Calculated properties

We ran r2SCAN on extra H atom at an interstitial site near the amorphous Al2O3/amorphous SiO2 interface (within amorphous Al2O3, 4.9 Å off interface 2, attached to 1 O in charge state q = +1, to 2 Al in charge state q = -1) (remark: one site in one model; a metastable level in HSE06; includes a wider rearrangement of the stack; the H stays a proton, with its electrons on the stack's own atoms; not converged with the cell's size; the same calculation in HSE06 missed its lab check) and found that its thermodynamic charge-state transition energy (0/-1) measured from the valence band top of amorphous Al2O3 is 1.20 eV.